DFT results

CuAu-ordered Ga2PAs [P-4m2], biaxially strained by +1% in the (001) plane; GGA-PBEsol; lowest optical phonon at the zone centre (negative if imaginary) 87.15 cm⁻¹
FeMn3Pd3 [Cm]; PET-OMat-S (machine-learned potential) (remark: not the ground state); lowest optical phonon at the zone centre (negative if imaginary) 78.18 cm⁻¹
Al7N3P3As [Imm2]; PET-OMAD-S (machine-learned potential); lowest optical phonon at the zone centre (negative if imaginary) 67.15 cm⁻¹
Ni2Rh3Ba [P6/mmm]; PET-OMat-S (machine-learned potential); lowest optical phonon at the zone centre (negative if imaginary) 85.64 cm⁻¹
Pd3PtFe4 [P4/mmm]; PET-OMat-S (machine-learned potential); lowest optical phonon at the zone centre (negative if imaginary) 57.60 cm⁻¹
Hf3Pb2SrO9 [Cmmm]; MACE-MPA-0 (machine-learned potential); lowest optical phonon at the zone centre (negative if imaginary) -103.0 cm⁻¹
VCoSi [R-3m]; SevenNet-l3i5 (machine-learned potential); lowest optical phonon at the zone centre (negative if imaginary) 116.0 cm⁻¹
Zr4VB3N2 [R-3m]; PET-OMat-S (machine-learned potential); lowest optical phonon at the zone centre (negative if imaginary) 106.2 cm⁻¹
Mg8S5Se2Te [P3m1]; PET-OMat-S (machine-learned potential); lowest optical phonon at the zone centre (negative if imaginary) 24.37 cm⁻¹
MoFeSe4 [P2/c]; GGA-PBEsol; lowest optical phonon at the zone centre (negative if imaginary) 103.8 cm⁻¹
RbZnP [P-6m2]; PET-MAD-S 1.6 (machine-learned potential); lowest optical phonon at the zone centre (negative if imaginary) 83.47 cm⁻¹
CdZn4S2Se3 [Imm2]; Stillinger-Weber (force field); lowest optical phonon at the zone centre (negative if imaginary) 62.87 cm⁻¹